We ran r²SCAN+rVV10 on RbKSiOSeS (P-1) and found that its mean net atomic charge of Rb from Bader analysis is 0.83 e, its mean net atomic charge of K from Bader analysis is 0.83 e, its mean net atomic charge of Si from Bader analysis is 2.90 e, its mean net atomic charge of O from Bader analysis is -1.69 e, its mean net atomic charge of Se from Bader analysis is -1.39 e and its mean net atomic charge of S from Bader analysis is -1.48 e.

We ran r²SCAN+rVV10 on Na2UGeSe4 (P2/m) and found that its mean net atomic charge of Na from Bader analysis is 0.86 e, its mean net atomic charge of U from Bader analysis is 1.95 e, its mean net atomic charge of Ge from Bader analysis is 0.78 e and its mean net atomic charge of Se from Bader analysis is -1.11 e.